First-principles data

Task: estimate the HSE06+rVV10 on r²SCAN+rVV10 geometries result for single V atom on free-standing ML 1H-MoS2 with a pair of nearest-neighbour vacant S columns (remark: not checked against measurements; assumes that the spin changes freely; leaving the opening costs more).
Answer: barrier to pass through the sheet from its deepest site 1.34 eV

Task: estimate the RPBE on r²SCAN+rVV10 geometries result for one Cr atom on free-standing pristine monolayer 1T-PtSe2 (remark: not checked against measurements; may not be converged; assumes that the spin changes freely).
Answer: barrier to pass through the sheet from its deepest site 1.38 eV

Q: What does r²SCAN+rVV10 give for Pt adatom on free-standing 1H-MoS2 monolayer with a Mo monovacancy (remark: not checked against measurements; leaving the opening costs more)?
A: The barrier to pass through the sheet from its deepest site is 0.85 eV.

Task: estimate the HSE06+rVV10 on r²SCAN+rVV10 geometries result for one Pt atom on a free-standing GaS monolayer missing one S atom from its upper face (remark: not checked against measurements; the path crosses beside the opening).
Answer: barrier to pass through the sheet from its deepest site 4.51 eV

Q: What does r²SCAN+rVV10 give for a single Nb atom on free-standing graphene with an O-doped divacancy (4 rim C atoms replaced by O) (remark: not checked against measurements; leaving the opening costs more; a lower state that displaces an atom of the sheet isn't counted)?
A: The barrier to pass through the sheet from its deepest site is 1.28 eV.

Q: What does r²SCAN+rVV10 on rev-vdW-DF2 geometries give for one Sb atom on free-standing monolayer 1H-TaS2 with one Ta vacancy (remark: not checked against measurements; leaving the opening costs more; noisy, as this method makes the sheet falsely magnetic)?
A: The barrier to pass through the sheet from its deepest site is 1.27 eV.

Task: estimate the r²SCAN+rVV10 on rev-vdW-DF2 geometries result for one V atom on suspended single-layer 1H-NbS2 with two vertically aligned S vacancies, one per face (remark: not checked against measurements; noisy, as this method makes the sheet falsely magnetic; a lower state that displaces an atom of the sheet isn't counted; a site away from the opening is lower).
Answer: barrier to pass through the sheet from its deepest site 2.33 eV

Task: estimate the HSE06+rVV10 on r²SCAN+rVV10 geometries result for one Sn atom on free-standing pristine monolayer 1T-PtS2 (remark: not checked against measurements).
Answer: barrier to pass through the sheet from its deepest site 3.25 eV